Simulation summary

formula, case, method, remark, intensity-weighted average harmonic wavenumber [cm^-1]
"Si(100)-p(2×2) (clean, buckled dimers)", "band of the rock of CH3 bonded to Si (mixed with the antisymmetric Si-C stretch of CH3 bonded to Si; the 2nd highest in wavenumber of 3 such; 2 modes per cell) at the reacting site after the step SiMe3(NMe2) → SiMe3* + NMe2*, cell covering 1.2 square nanometres", DFT-PBEsol, the product may have lower forms, 719
α-cristobalite SiO2(101) with 4.9 Si-CH3 per nm², "band of the Si-C stretch of CH3 bonded to Si (mixed with the motion of the slab's own bonds; 8 modes per cell), cell covering 1.6 square nanometres", rev-vdW-DF2, "such values missed their lab check in r2SCAN+rVV10; less sure, as it couples to atoms that were held", 751